First-principles data

| compound | method | CBO (second layer relative to the first layer) [eV] | VBO (first layer relative to the second layer) [eV] | theoretical band gap Eg of the first layer [eV] | theoretical band gap Eg of the second layer [eV] |
|---|---|---|---|---|---|
| In0.3125Al0.6875As0.25Sb0.75/GaSb heterostructure, strained to GaSb (110) | HSE06 + SOC | -0.343 | -0.360 | 1.30 | 0.598 |